Simulation summary

crystal	space group	method	remark	top optical phonon [cm-1]
Be3HgS3Se	R3m	PET-MAD-S 1.6+D3(BJ) (machine-learned potential)	without LO-TO splitting	645
Al$_{2}$AsIn$_{2}$PSb$_{2}$	C2	DFT-PBEsol	without LO-TO splitting	384
CaGeIr$_{2}$Si	I4mm	DFT-PBEsol	without LO-TO splitting	414
ZrTiMo2Si2	P4mm	DFT-r2SCAN	without LO-TO splitting	396